Compound; Case; Theory; Remark; Mo 3d5/2 core-level binding energy relative to EF (calibrated against one experimental peak) [eV]; ΔEB(Mo 3d5/2) relative to the substrate line [eV]
bare Mo(110) slab; "surface Mo atom (bonded to 10 Mo, and to Al of the adsorbate; level with the adsorbate-free surface's top heavy atom; one of 3 alike) beside reacted AlHMe2 (split into CH3Al (on Mo), H (on Mo) and CH3 (on Mo)), coverage 0.89 × 10¹⁴ cm⁻²"; PBEsol ΔSCF on r²SCAN+rVV10 geometries; "its lab check passed, but had no case like this; other products may be lower"; 227.54; -0.36